- amorphous In-Ga-Zn oxide (In:Ga:Zn = 1:1:4), O atom (bonded to 1 In, 2 Ga and 1 Zn; to 1 In, 1 Ga and 1 Zn without the defect; 3.21 Å from the defect) at an O vacancy with one H 4.2 Å away (charge -1; as H on metal; the missing O was bonded to 1 In and 3 Zn; the metals nearest to the vacant site are Ga at 1.5 Å, In at 1.8 Å, Zn at 2.5 Å, Zn at 2.6 Å and Zn at 3.3 Å): LAK on r2SCAN geometries (remark: such values missed their lab check; a learned potential made the glass; metals trap two of the electrons, and in HSE06 such forms are almost never as stable as charge +1) quadrupole coupling C_Q of ¹⁷O 3.00 MHz
- hydroxylated monoclinic (-111) HfO2 with surface densities of 2.3 × 10¹⁴ cm⁻² terminal OH, 2.3 × 10¹⁴ cm⁻² bridging OH and 2.3 × 10¹⁴ cm⁻² H2O, Hf atom (bonded to 4 N, and to O of the surface) of intact adsorbed Hf(NMe2)4, coverage 0.76 per nm²: HSE06 ΔSCF on r2SCAN+rVV10 geometries (remark: not checked against measurements; at best metastable, as a reacted form is lower; a bond of the surface opens; less sure for a transition metal in a compound) core-level Hf 4f7/2 binding-energy shift (relative to Hf bonded to 4 N in gaseous Hf(NMe2)4) 0.04 eV